DFT results

Q: What does r2SCAN meta-GGA give for NiCu5Ga2 [P4/mmm, #123]?
A: The unscreened Drude plasma energy is 7.68 eV, the minimum unscreened plasma energy over polarizations is 7.05 eV, the energy of the lowest-lying plasmon is 16.31 eV, the negative of the ratio of the real to the imaginary part of the permittivity at 633 nm is 1.1, the solar energy absorption of an opaque layer is 26 % and the visible light transmission (VLT) through a 10 nm film is 35 %.